We ran LDA on ordered Sn0.8Ge0.2S0.8Se1.2 (space group Cm) and found that its calculated bandgap energy is 0.3 eV.
We ran TM on a neutral Sb vacancy (site 1 of 3) in Sr2AgCu3Sb4 (space group P-4m2) (30-atom cell, from the pure elements) (remark: doubtful: it includes the strain energy of another functional's geometry) and found that its energy of formation is 1.2 eV.